Compound & Space group & Theory & Fermi-level DOS projected onto Ti 3d orbitals (per eV per Ti atom) & Fermi-level DOS projected onto Ir 5d orbitals (per eV per Ir atom) & Fermi-level DOS projected onto Pd 4d orbitals (per eV per Pd atom) \\
\hline
PdIrTi$_{2}$ & Fm-3m, #225 & DFT (r2SCAN) & 1.24 & 0.26 & 0.41 \\